Calculations on Ag3Ca3PSb2 [#174] with PET-OMat-S (machine-learned potential) yield a lowest zone-center optical phonon frequency (negative if imaginary) of 55.40 cm⁻¹.

Calculations on GaCu2Sr [#166] (+1% uniaxial strain along [0001], other dimensions held) with WC yield a calculated energy gap of 0.00 eV.

Calculations on wolframite-type WMgO4 [#13] with r²SCAN yield an effective mass of electrons of 2.26 mₑ.

With r²SCAN, we obtain for BeSe [Fm-3m] a polycrystalline transverse sound velocity of 3.753 km s⁻¹ and an elastic-constant Debye temperature T_D of 501.7 K.